{"formula": "Cd2ZnSe3", "sg": "Imm2", "xc": "DFT-LDA", "Hill-averaged shear modulus G_H [GPa]": 20.39, "E_Hill [GPa]": 55.01, "Poisson's ratio (Voigt–Reuss–Hill average)": 0.349, "v_L (polycrystal) [km/s]": 3.917, "shear sound speed (polycrystalline) [km/s]": 1.887}